GaAs (space group F-43m, no. 216), shear displacement of 1/6[11-2] across the (111) slip plane, glide set, 2% biaxial compressive strain in the slip plane
functional: HSE06 on r²SCAN geometries
remark: not checked against measurements
unstable stacking-fault energy, relaxed only along the normal: 1443 mJ/m²
γ-surface energy at the full slip vector, atoms relaxed only perpendicular to the slip plane: 29.0 mJ/m²

Ni (space group Fm-3m, no. 225), sheared along [1-10] on (110), cell otherwise free to relax
functional: GGA-PBEsol
change in volume when sheared to 1.4% strain: 0.0 %
change in volume when sheared to 3.5% strain: 0.1 %
change in volume when sheared to 7% strain: 0.2 %
change in volume when sheared to 10.5% strain: 0.3 %
change in volume when sheared to 14% strain: 0.5 %
change in volume when sheared to 17.5% strain: 0.6 %

Ge (Fd-3m) with Tl on 1.56% of the Ge sites (6.8×10²⁰ cm⁻³), periodic array of neutral dopants, at the undoped r2SCAN lattice, no spin-orbit coupling, conduction band edge taken at L
functional: LAK on r²SCAN geometries
remark: the same calculation in HSE06 missed its lab check
optical band gap widening: 0.432 eV
hole Drude effective mass: 0.299 m_e
unscreened free-carrier plasma energy: 1.77 eV

α-cristobalite SiO2(101) with 4.9 single silanols per nm², Hf atom (in C9H23HfN2O; bonded to O and 2 N, and to 2 O of the surface) of the adsorbed product of the step O-Hf(NEtMe)3* + iPrOH → O-Hf(NEtMe)2(OiPr)* + HNEtMe (earlier: Hf(NEtMe)4 binds at O-H and loses NEtMe as HNEtMe), coverage 0.61 per nm²
functional: HSE06 ΔSCF on r²SCAN+rVV10 geometries
remark: its lab check passed, but had no case like this; its calibration, in a metal, may not carry over; the product may have lower forms; less sure for a transition metal in a compound
Hf 4f7/2 core ionization energy (relative to the vacuum level of the surface with no adsorbate, calibrated using one experimental peak): 21.12 eV

amorphous HfO2 with 6.7 OH per nm², reaction C6H11O* + H* → C6H12O at a full inhibitor layer of 3-hexyne (bound by hexyne + H* → C6H11*; 2.5 per nm²), 1.19 nm² cell
functional: transition-state theory on ωB97M-V//r²SCAN+rVV10
remark: r2SCAN+rVV10 missed its lab check on layers' densities and losses; one patch of a glass that a learned potential made
lg(r_net / s⁻¹) per site, competing pathways excluded, T = 150 °C: -0.7
lg(r_net / s⁻¹) per site, competing pathways excluded, T = 250 °C: 3.1
lg(r_net / s⁻¹) per site, competing pathways excluded, T = 350 °C: 5.6
lg(r_net / s⁻¹) per site, competing pathways excluded, T = 450 °C: 7.4

added oxygen atom in amorphous WSi2, avg. across cells
functional: r²SCAN
remark: not checked against measurements; a learned potential made the glass
zero-point correction to the activation energy of permeation (from triplet O2 gas): 0.01 eV

bare TiN(100) surface, RuO4 adsorbed on a full inhibitor layer of ethanethiol (bound by EtSH → C2H5S* + ½ H2; 5.0 per nm²), less one molecule per cell,, surface cell area 1.78 nm²
functional: r²SCAN+rVV10
d_min(O_molecule–Ti_surface): 1.72 Å
precursor Ru height relative to the top of the undisturbed layer (highest heavy atom): -1.9 Å
net Bader charge on the adsorbed molecule: -1.75 e

BCl3 adsorbed on a free monolayer of MoS2, coverage 0.72 per nm², intact
functional: HSE06-D3//r²SCAN+rVV10
remark: not checked against measurements
ΔE_ads (negative means binding): -0.54 eV

process IrCl4(g) + e⁻ → IrCl3(g) + Cl⁺(g) + 2e⁻
functional: PBE0-D3(BJ)//ωB97X-D3(BJ)
remark: not checked against measurements
thermodynamic threshold (T = 0 K): 15.32 eV

surface reaction SiCl2I2_ads → SiCl2I_ads + I_ads on tetragonal MoSi2(110) terminated by both Mo and Si atoms
functional: harmonic transition-state theory on rev-vdW-DF2
remark: this method missed its lab check on barriers; the barrier may be too low, as DFT didn't follow the whole path
log10 of the forward rate coefficient in s⁻¹ at 200 °C: 9.4
log10 of the forward rate coefficient in s⁻¹ at 300 °C: 9.9
log10 of the forward rate coefficient in s⁻¹ at 400 °C: 10.3
common logarithm of the rate constant of the back reaction in s⁻¹ per site, at 300 °C and unit coverages: 4.3
log10 γ at 300 °C, γ = reaction probability per gas-surface collision: 0.0

amorphous Ta2O5 surface bearing 4.7 OH groups per nm², reaction BuPO3H2 → PC4H10O3* + H* (BuPO3H2 = butylphosphonic acid), in-plane cell area 1.27 nm², pressure of the gas 10 Pa
functional: transition-state theory on rev-vdW-DF2//r²SCAN+rVV10
remark: this method missed its lab check on sticking probabilities; a higher saddle may lie on the way; no saddle was found; one patch of a glass that a learned potential made; the product can fall back, so it assumes a further step that takes 1 s; the slab has a lower form
lg(r_net / s⁻¹) per site, competing pathways excluded, T = 150 °C: 4.3
lg(r_net / s⁻¹) per site, competing pathways excluded, T = 250 °C: 4.3
lg(r_net / s⁻¹) per site, competing pathways excluded, T = 350 °C: 2.1
lg(r_net / s⁻¹) per site, competing pathways excluded, T = 450 °C: -0.5

amorphous InGaZnO4 (cooled at 270 K/ps), O atom (bonded to 3 In and 1 Ga; 3.22 Å from the defect) at interstitial H (charge -1; as H on metal; nearest metals Zn at 1.7 Å, In at 1.8 Å, Zn at 2.9 Å, Ga at 3.2 Å and In at 3.4 Å)
functional: LAK on r²SCAN geometries
remark: such values missed their lab check; a learned potential made the glass; usually not the lowest form at this charge; includes a lasting rearrangement of the glass
¹⁷O quadrupolar coupling constant C_Q: 2.88 MHz